| crystal | case | functional | average distance between the defect N atom and 4 neighboring Si atoms [Å] |
|---|---|---|---|
| 4H-silicon carbide | defect pair of N at an interstitial site and a substitutional S impurity at the C site, 4H polytype, charge state -1, point group Cs | HSE06 at r²SCAN's lattice | 1.774 |